Computed values

formula; case; theory; remark; top optical phonon [cm-1]
nickelous chloride; sheet; DFT (PBE); without LO-TO splitting; 268